Within PBEsol ΔSCF on r²SCAN+rVV10 geometries, a surface Zr atom (bonded to 6 O and H; 0.9 Å below the adsorbate-free surface's top heavy atom) beside intact adsorbed SiHCl3 on bare monoclinic-phase ZrO2 (-111) substrate (at a coverage of 0.75/nm²) (remark: its lab check passed, but had no case like this; its calibration, in a metal, may not carry over; at best metastable, as a reacted form is lower; less sure for a transition metal in a compound) is found to have a Zr 3d5/2 BE (vs. E_vac of the adsorbate-free surface, one-point calibration to experiment) of 186.13 eV.